Calculated properties

r2SCAN+rVV10 predicts that the etch step (*Ge)(*GeCl)(*Si)SiCl → the surface without it + SiCl2(g) (SiCl2 leaving, with its neighbour's Cl) on Si0.5Ge0.5(100)-(2×1) surface, each dimer atom capped by one Cl (1.22 nm² slab cell) (remark: this method missed its lab check on barriers; a lower path may exist; for the first to leave a perfect terrace; one random arrangement of the alloy; the products lie above the transition state; the saddle covers only part of the step) has an activation barrier of 3.27 eV.